DFT results

In3AlGaP5 [Cm, No. 8] was studied in revPBE, where its average electron effective mass equals 0.09 m_0.
Within DFT (PBEsol), Nb$_2$Ta$_2$Sr$_5$O$_{15}$ [P-3m1] is found to have an average electron effective mass of 0.71 m_0.
Ge$_7$Si$_3$ [Imm2] was studied in PW91 (remark: doubtful), where its average electron effective mass equals 0.14 m_0.
Within r2SCAN meta-GGA, ZnMgSe$_2$ [R-3m] is found to have an average electron effective mass of 0.24 m_0.
Within DFT (PBEsol), Ag$_2$K$_2$SiGeO$_6$ [C2] is found to have an average electron effective mass of 0.39 m_0.
Within DFT (PBE), ScAlO$_3$ (scandium aluminate) [R3c] (remark: doubtful) is found to have an average electron effective mass of 2.84 m_0.
Within PBE+D3, BiSbSe2Te [R3m] is found to have an average electron effective mass of 0.12 m_0.
Within DFT (PBE), Ga2ScAlO6 [R3] is found to have an average electron effective mass of 0.36 m_0.
Within DFT (PBE), Sb4SeTe5 [Cm] (remark: doubtful: the gap is so narrow that the bands may be inverted) is found to have an average electron effective mass of 0.14 m_0.
Within TPSS, NbLi$_3$Te$_4$ [P-43m] is found to have an average electron effective mass of 1.45 m_0.
Ge$_2$Sb$_4$SeTe$_7$ [Cm] was studied in r2SCAN meta-GGA (remark: doubtful: the gap is so narrow that the bands may be inverted), where its average electron effective mass equals 0.19 m_0.
Within PBE+D3(BJ), an ultrathin sheet of CdI2-type hafnium disulfide (1 monolayer) is found to have an average electron effective mass of 0.41 m_0.
An ultrathin sheet of Cd$_2$I$_3$Cl [R-3m] (1 monolayer) was studied in r2SCAN+D3(BJ), where its average electron effective mass equals 0.46 m_0.
An ultrathin sheet of Sn$_2$MgGeO$_4$ [Pm] (2-layer-thick film) was studied in rVV10, where its average electron effective mass equals 0.47 m_0.
Within PBE+D3(BJ), In$_2$SeS [R3m] is found to have an average electron effective mass of 0.10 m_0.
Al$_2$PAs [Pmn2$_1$] was studied in DFT (PBEsol) (remark: doubtful), where its average electron effective mass equals 0.31 m_0.
TiSi$_3$O$_8$ [P3m1] was studied in DFT (PBEsol) (remark: doubtful), where its average electron effective mass equals 4.37 m_0.
Within PBE+D3(BJ), W$_3$S$_4$Se$_2$ [Cm] is found to have an average electron effective mass of 0.53 m_0.
Within r2SCAN+D4, BiSbTe3 [R3m] (remark: doubtful: the gap is so narrow that the bands may be inverted) is found to have an average electron effective mass of 0.10 m_0.
Within PBE+D3(BJ), an ultrathin sheet of 2H-tin disulfide (4-layer-thick film) (remark: doubtful: differences from other cells or methods may come from unequal k-meshes, smearings or other settings) is found to have an average electron effective mass of 0.39 m_0.
Cd$_2$MgTeS$_2$ [Cc] was studied in DFT (PBEsol) (remark: doubtful: it relaxed to a cell whose proportions differ from the given one's by over 8%), where its average electron effective mass equals 0.14 m_0.
SnZn$_2$GeS$_6$ [R3] was studied in PBE+D3(BJ) (remark: doubtful: the gap is so narrow that the bands may be inverted), where its average electron effective mass equals 0.13 m_0.
Within PBEsol+D3(BJ), CuI (copper iodide) [P3m1] is found to have an average electron effective mass of 0.22 m_0. When CuI (F-43m) is measured, the electron mass is 0.33 m_e (from emission band temperature shift, exciton-electron collision emission).
AlGa$_3$As$_4$ [Pm] was studied in r2SCAN+D3(BJ) (remark: doubtful: the result may have an error that comes from the set-up or the analysis), where its average electron effective mass equals 0.11 m_0.
GeBi2Te4 [R3m] was studied in r2SCAN+rVV10 (remark: doubtful), where its average electron effective mass equals 0.34 m_0.
In$_2$Sc$_3$N$_5$ [R-3m] was studied in r2SCAN meta-GGA, where its average electron effective mass equals 0.65 m_0.
CaSbAsO6 [P312] was studied in r2SCAN+D3(BJ), where its average electron effective mass equals 0.43 m_0.
Within DFT-LDA, SnHfO$_4$ [P-4m2] is found to have an average electron effective mass of 0.29 m_0.
A sheet of Bi2Sb2SeSTe4 [Cm] (2 layers) was studied in optB88-vdW, where its average electron effective mass equals 0.12 m_0.
CdInAlO4 [Imma] was studied in r2SCAN meta-GGA, where its average electron effective mass equals 0.26 m_0.
Within PBE+D3(BJ), Sb$_8$Te$_4$SeS$_7$ [Pm] is found to have an average electron effective mass of 0.26 m_0.
InGaAl4N6 [Cm] was studied in DFT (PBE), where its average electron effective mass equals 0.27 m_0.